compound, system, theory, remark, electric quadrupole coupling constant C_Q of the O-17 nucleus [MHz], EFG tensor asymmetry
a-InGaZnO₄ at a low density of 5.53 g/cm³, "O atom (bonded to 2 In and 1 Zn at 1.97 to 2.07 Å), defect-free, quenched sample 6", DFT (r2SCAN), such values missed their lab check; a learned potential made the glass, 4.80, 0.53